Simulation summary

Q: What does rev-vdW-DF2 give for SiH3(NiPr2)/W(110), clean surface (adsorbed as the whole molecule, 0.88 per square nanometre) (remark: partly dissociated, with a bond stretched by over 18%; at best metastable, as a reacted form is lower in r2SCAN+rVV10)?
A: The shortest bond length between an Si atom of the adsorbate and an W atom of the surface is 2.50 Å.

Q: What does r2SCAN+rVV10 give for SiH4 adsorbed on bare WC(0001), ending in W (coverage 1.14 per nm², intact) (remark: at best metastable, as a reacted form is lower in r2SCAN+rVV10)?
A: The shortest bond length between an Si atom of the adsorbate and an W atom of the surface is 2.54 Å, the shortest bond length between an H atom of the adsorbate and an W atom of the surface is 1.84 Å and the largest Δr(Si–H) upon adsorption is 0.243 Å.